DFT results

crystal; symmetry; case; method; computed band gap [eV]
MgAg₂Cu; I4̄m2; (1 0 0) slab, 5.9 Å film; HSE06; 0.00
TiTaNb₂N₄; P4mm; -; MVS; 0.00